Calculated properties

formula  system  method  remark  segregation energy from a substitutional site in bulk Ru (negative if bound) [eV]
Mg solute at the (11-22)[1-100] symmetrical tilt grain boundary in hcp Ru  substituting for Ru 1.2 Å from the boundary plane, one solute atom per 0.95 nm²  r2SCAN  this method missed its lab check  -0.21